DFT results

| Crystal | Symmetry | Case | Method | Remark | Mean distance from the Ga site to its 2 nearest neighbours [Å] |
|---|---|---|---|---|---|
| CaGa | Cmcm | keeping the CaSi lattice | DFT-PBEsol | doubtful | 2.464 |